Simulation summary

Within PBEsol at r2SCAN's lattice, the complex formed by a substitutional yttrium impurity at the zirconium site and interstitial hydrogen (Y_Zr–H_i) in tetragonal ZrSiO4 in I41/amd (charge 0, C1 symmetry) (remark: the structure may be metastable in r2SCAN) is found to have a length of the defect's H-O bond of 1.021 Å and a H···A distance (A = nearest acceptor faced by the defect H, here O) of 1.762 Å.